regular Si atom (as a self-trapping site) near the interface of HfO2/SiO2 on Si(001), 0.2 Å into the amorphous HfO2 from interface 2, the first interface of SiO2 with HfO2, at a site bonded to 4 O, Fermi level at the VBM of Si; HISS (remark: one site in one model; not checked against measurements); formation energy relative to the as-built neutral site at charge 0 0.00 eV
regular Si atom (as a self-trapping site) near the interface of SiO2 on Si(001) (model 4), 1.9 Å into the amorphous SiO2 from interface 1, at a site bonded to 4 O, Fermi level at the VBM of Si; HISS (remark: one site in one model; not checked against measurements); formation energy relative to the as-built neutral site at charge 0 0.00 eV
regular Hf atom (as a self-trapping site) near the interface of amorphous HfO2 on amorphous InGaZn4O7, 3.4 Å into the amorphous HfO2 from interface 2, at a site bonded to 6 O, Fermi level at the VBM of amorphous InGaZn4O7; HISS (remark: one site in one model; not checked against measurements); formation energy relative to the as-built neutral site at charge 0 0.00 eV
a regular O atom (as a self-trapping site) near the interface of amorphous Al2O3 on amorphous InGaZn4O7, 3.0 Å into the amorphous Al2O3 from interface 1, at a site bonded to 2 Al, Fermi level at the VBM of amorphous InGaZn4O7; HISS (remark: one site in one model; not checked against measurements); formation energy relative to the as-built neutral site at charge +1 -0.45 eV; formation energy relative to the as-built neutral site at charge 0 0.00 eV